## double perovskite Cs2NaFeCl6 in Fm-3m
r2SCAN+rVV10 results
density ρ: 3.43 g/cm^3
signed distance to the hull of all other phases (positive above): -8 meV/atom
E_coh per atom: 3.47 eV atom⁻¹

## Pb3Ti2O7 in Cmc2_1
r2SCAN+rVV10 results
density ρ: 8.44 g/cm^3
signed distance to the hull of all other phases (positive above): 40 meV/atom
E_coh per atom: 5.60 eV atom⁻¹

## Sn2SbCl in R-3m
r2SCAN results
density ρ: 5.44 g/cm^3
signed distance to the hull of all other phases (positive above): 132 meV/atom
E_coh per atom: 2.90 eV atom⁻¹
DOS at the Fermi level: 0.02 per eV per atom

## ZnAlSbTe in Pmn2_1
r2SCAN+rVV10 results
density ρ: 4.95 g/cm^3
signed distance to the hull of all other phases (positive above): 9 meV/atom
E_coh per atom: 3.06 eV atom⁻¹

## Pd3CuIn2 in P-3m1
PBEsol results
density ρ: 10.77 g/cm^3
DOS at the Fermi level: 0.39 per eV per atom

## Y2Pd6B in Fm-3m
PBEsol results
density ρ: 9.67 g/cm^3
DOS at the Fermi level: 1.11 per eV per atom

## paraelectric BaAl2O4
r2SCAN results
density ρ: 4.07 g/cm^3
signed distance to the hull of all other phases (positive above): -20 meV/atom
E_coh per atom: 6.26 eV atom⁻¹
experiment: BaAl2O4 (P63): density = 3.99 g/cm³

## CaGa2As2 in R-3m
r2SCAN+rVV10 results
density ρ: 4.83 g/cm^3
signed distance to the hull of all other phases (positive above): -25 meV/atom
E_coh per atom: 3.65 eV atom⁻¹
experiment: CaGa2As2 (trigonal): density = 4.793 g/cm³ (200 K, calculated from X-ray cell)

## Ca3Cd2In in P4/mmm
r2SCAN results
density ρ: 4.55 g/cm^3
signed distance to the hull of all other phases (positive above): 8 meV/atom
E_coh per atom: 2.25 eV atom⁻¹
DOS at the Fermi level: 0.49 per eV per atom

## GeAsP in Pmc2_1
r2SCAN+rVV10 results
density ρ: 4.16 g/cm^3
signed distance to the hull of all other phases (positive above): -2 meV/atom
E_coh per atom: 3.60 eV atom⁻¹

## Th2Sb3Se in P4mm
r2SCAN+rVV10 results
density ρ: 8.93 g/cm^3
E_coh per atom: 5.19 eV atom⁻¹
DOS at the Fermi level: 0.205 per eV per atom

## InTiNbO6 in P42nm
r2SCAN results
density ρ: 5.58 g/cm^3
signed distance to the hull of all other phases (positive above): 51 meV/atom
E_coh per atom: 6.13 eV atom⁻¹

## MgIr3B in Pm-3m
r2SCAN results
density ρ: 14.87 g/cm^3
signed distance to the hull of all other phases (positive above): 104 meV/atom
E_coh per atom: 6.15 eV atom⁻¹
DOS at the Fermi level: 0.33 per eV per atom

## CaCu2Al3 in P6/mmm
r2SCAN+rVV10 results
density ρ: 4.09 g/cm^3
E_coh per atom: 3.97 eV atom⁻¹
DOS at the Fermi level: 0.25 per eV per atom

## In2TeSe2 in R3m
r2SCAN+rVV10 results
density ρ: 5.87 g/cm^3
signed distance to the hull of all other phases (positive above): 47 meV/atom
E_coh per atom: 3.18 eV atom⁻¹

## TaSb in Pnma
r2SCAN results
density ρ: 11.84 g/cm^3
E_coh per atom: 5.36 eV atom⁻¹
DOS at the Fermi level: 0.335 per eV per atom

## CsInF3 in Fm-3m
r2SCAN+rVV10 results
density ρ: 5.01 g/cm^3
E_coh per atom: 3.98 eV atom⁻¹

## B2O3 in R3
r2SCAN results
density ρ: 1.83 g/cm^3
signed distance to the hull of all other phases (positive above): 46 meV/atom
E_coh per atom: 6.68 eV atom⁻¹
experiment: B2O3 (amorphous): density = 1.84 g/cm³ (commercial glass, from specific gravity); B2O3 (phase not stated): cohesive energy = 3145.7 kJ/mol, or 6.5206 eV per atom (298 K, enthalpy of atomisation at 298.15 K)

## KMg4(BO3)3 in P2/c
r2SCAN results
density ρ: 2.26 g/cm^3
signed distance to the hull of all other phases (positive above): 82 meV/atom
E_coh per atom: 5.76 eV atom⁻¹

## Li2CuO2 in C2/m
r2SCAN results
density ρ: 3.98 g/cm^3
signed distance to the hull of all other phases (positive above): 31 meV/atom
E_coh per atom: 4.07 eV atom⁻¹
experiment: Li2CuO2 (Immm): density = 3.68 g/cm³ (single crystal, X-ray diffraction)

## Ba9NiCu2Si15 in P-62m
r2SCAN results
density ρ: 4.53 g/cm^3
signed distance to the hull of all other phases (positive above): 3 meV/atom
E_coh per atom: 4.23 eV atom⁻¹
DOS at the Fermi level: 0.42 per eV per atom

## MnRuAs in P6_3/mmc
r2SCAN results
density ρ: 8.94 g/cm^3
E_coh per atom: 4.30 eV atom⁻¹
DOS at the Fermi level: 0.595 per eV per atom

## Y3Ru3GeAs2 in P-62m
r2SCAN results
density ρ: 8.02 g/cm^3
E_coh per atom: 5.55 eV atom⁻¹
DOS at the Fermi level: 0.254 per eV per atom

## AlSnO3 in P-31m
r2SCAN+rVV10 results
density ρ: 4.70 g/cm^3
signed distance to the hull of all other phases (positive above): 145 meV/atom
E_coh per atom: 5.57 eV atom⁻¹